Computed values

r2SCAN+rVV10 run on W3MoSe4S4 (#156), at 300 K finished: ω at 50% κph accumulation = 89 1/cm, ω at 90% κph accumulation = 133 1/cm
r2SCAN+U run on Bi2MnRuO8 (#65), at 600 K finished: ω at 50% κph accumulation = 66 1/cm, ω at 90% κph accumulation = 193 1/cm
r²SCAN run on MoN (#194), at 300 K finished: ω at 50% κph accumulation = 148 1/cm, ω at 90% κph accumulation = 241 1/cm
r²SCAN run on NiAl3 (#62), at 600 K finished: ω at 50% κph accumulation = 79 1/cm, ω at 90% κph accumulation = 206 1/cm